In2LiSbTe2 (space group I-4m2, #119) / r²SCAN+rVV10 / shear modulus 15 GPa / Young's modulus 38 GPa
CoNb5 (101) (space group Cmmm, #65), ISPIN = 1 / r²SCAN / work function 3.76 eV
NaSiSe2 (space group P-1) / HSE06 / calculated band gap 2.67 eV
SnPd6Y (space group Fm-3m, #225) / r²SCAN / net moment 0.00 μB/atom